DFT results

Crystal, System, Method, Remark, Result
the gas-phase ion-pair formation e⁻ + SiH2I2 → SiHI2⁺ + H⁻ + e⁻, -, ωB97M-V//ωB97X-D3(BJ), not checked against measurements, thermochemical threshold Eth(0 K) 10.28 eV
beta-ZrF4 (-111), "reaction Zr* + 4 F* + HBr(g) → Zr vacancy + ZrF3Br(g) + HF(g) at a top Zr atom (originally bonded to 6 F), A = 1.80 nm² per surface cell", RPBE//r2SCAN+rVV10, r2SCAN+rVV10 missed its lab check on which materials etch, energy of the overall reaction per atom removed 0.75 eV